Computed values

Formula; System; Theory; Remark; Result
Q³ α-cristobalite SiO2(101) surface (4.9 SiOH nm⁻²); "band of the Si-O stretch of OH bonded to Si (the lower in wavenumber of 2 such; one mode per cell) at the reacting site after the step O-Ru(EtCp)* + N2H4 → O-Ru(NHNH2)* + EtCpH (earlier: Ru(EtCp)(dmpd) binds at O-H and loses dmpd as Hdmpd; dmpd = 2,4-dimethylpentadienyl), 1.6 nm² cell"; rev-vdW-DF2; "such values missed their lab check in r2SCAN+rVV10; the product may have lower forms"; band position (harmonic approximation) 890 cm-1
β-Si3N4(10-10) (NH2: 4.5 nm⁻², NH: 4.5 nm⁻²); band of the antisymmetric deformation of CH3 bonded to N (12 modes per cell) at the reacting site after the step N-H* + Hf(NMe2)4 → N-Hf(NMe2)3* + HNMe2, 1.3 nm² cell; DFT (PBEsol); "such values missed their lab check in r2SCAN+rVV10; the product may have lower forms"; intensity-weighted band center in the harmonic approximation 1411 cm-1
pristine Mo(110) slab; "band of the skeletal bend at C bonded to three C and Ru (the 3rd highest in wavenumber of 3 such; 2 modes per cell) at the reacting site after the step Ru(dmbd)(CO)3 → Ru(dmbd)(CO)2* + CO* (dmbd = 2,3-dimethylbutadiene), 1.1 nm² cell"; rev-vdW-DF2; "such values missed their lab check in r2SCAN+rVV10; the product may have lower forms"; intensity-weighted band center in the harmonic approximation 424 cm-1
hydroxylated monoclinic HfO2(001), with 7.6 bridging OH per nm²; "band of the O-H stretch of hydrogen-bonded OH bonded to two Hf (the 3rd highest in wavenumber of 3 such; one mode per cell) at the reacting site before the step O-H* + (O)2HfCl2* → (O)3HfCl* + HCl (earlier: HfCl4 binds at O-H and loses Cl as HCl, then the grafted group loses Cl as HCl to another O-H; one surface proton had also moved), 1.1 nm² cell"; r²SCAN+rVV10; such values missed their lab check in r2SCAN+rVV10; "band position (harmonic approximation) 3028 cm-1; ω_harm (D in place of H) 2208 cm-1"
pristine Ru(0001) slab; "band of the bend of CH bonded to two C, Pt and Ru (mixed with the C-C stretch of CH bonded to two C, Pt and Ru; the 2nd highest in wavenumber of 8 such; 2 modes per cell) at the reacting site after the step Pt(MeCp)Me3 → C9H15Pt* + H* (Pt(MeCp)Me3 dissociates at a C-H bond of the ring's methyl), 1.0 nm² cell"; r²SCAN+rVV10; "such values missed their lab check in r2SCAN+rVV10; the product may have lower forms"; "intensity-weighted band center in the harmonic approximation 1316 cm-1; ω_harm (D in place of H) 1231 cm-1"